clean Mo(110) surface, S atom (bonded to 4 Mo of the surface) of reacted H2S (split into S (on Mo) and 2 × H (on Mo)), coverage 0.89 per nm² by r²SCAN ΔSCF on r²SCAN+rVV10 geometries (remark: not checked against measurements; other products may be lower) → sulfur 2p3/2 core-electron binding energy shift (ΔCEBE) from S bonded to 2 H in gaseous H2S, after addition of the work function of the surface without adsorbate -3.96 eV, initial-state S 2p3/2 CLS vs S bonded to 2 H in H2S(g), after adding Φ of the adsorbate-free surface 0.51 eV, screening contribution to the S 2p3/2 binding energy shift with respect to S bound to 2 H in gaseous H2S, with the work function of the adsorbate-free surface added -4.47 eV
hydroxylated α-cristobalite SiO2(101) (single silanols, 4.9 OH/nm²), S atom (in C12H15HfS; bonded to H and Hf; accepting 2 H bonds from O) of the adsorbed product of the step O-Hf(MeCp)2(OMe)* + H2S → O-Hf(MeCp)2(SH)* + MeOH (earlier: Hf(MeCp)2Me(OMe) binds at O-H and loses Me as CH4), coverage 0.61 per nm² by PBEsol ΔSCF on r²SCAN+rVV10 geometries (remark: not checked against measurements; the product may have lower forms) → S 2p3/2 binding energy shift relative to S bonded to 2 H in gas-phase H2S -2.26 eV
clean Ru(0001) surface, S atom (bonded to 3 O and C) of intact adsorbed MeSO3H, coverage 0.99 per nm² by PBEsol ΔSCF on r²SCAN+rVV10 geometries (remark: not checked against measurements; at best metastable, as a reacted form is lower) → core-level S 2p3/2 binding-energy shift (relative to S bonded to 3 O and C in gaseous MeSO3H, after adding the adsorbate-free surface's work function) -0.60 eV
clean (110) surface of RuAl, S atom (bonded to 2 Ru and Al of the surface) of adsorbed atomic S, coverage 1.00 per nm² by PBEsol ΔSCF on r²SCAN+rVV10 geometries (remark: not checked against measurements) → sulfur 2p3/2 core-electron binding energy shift (ΔCEBE) from S bonded to 2 H in gaseous H2S, after addition of the work function of the surface without adsorbate -3.91 eV